Simulation summary

A surface Ru atom (bonded to 9 Ru, and to Cl and W of the adsorbate; 0.1 Å above the adsorbate-free surface's top heavy atom; one of 2 alike) beside the adsorbed product of the step WCl5 → WCl4* + Cl* on Ru(0001) (clean surface) (adsorption density 0.99 nm⁻²) was studied in RPBE ΔSCF on r²SCAN+rVV10 geometries (remark: its lab check passed, but had no case like this; the product may have lower forms), where its binding energy of the Ru 3d5/2 photoemission line (zero at the Fermi level, calibrated using one measured line) equals 279.71 eV and its E_B(Ru 3d5/2) − E_B(substrate Ru 3d5/2) equals -0.29 eV.
A surface Ru atom (bonded to 6 Al and 4 Ru, and to C of the adsorbate; 0.1 Å above the adsorbate-free surface's top heavy atom; one of 2 alike) beside reacted HfCp(NMe2)3 (split into C11H22HfN3 (on Al and Ru) and H (on Ru)) on bare, unpassivated (110) RuAl (adsorption density 1.00 nm⁻²) was studied in r²SCAN ΔSCF on r²SCAN+rVV10 geometries (remark: its lab check passed, but had no case like this; its calibration, in a metal, may not carry over; other products may be lower), where its binding energy of the Ru 3d5/2 photoemission line (zero at the Fermi level, calibrated using one measured line) equals 278.59 eV.